Computed values

Y3RhPd2Ga3 [P-62m, no. 189] was studied in r2SCAN, where its bulk modulus equals 103 GPa.
Al2AsSb [Pmc21] was studied in optB88-vdW, where its bulk modulus equals 57 GPa.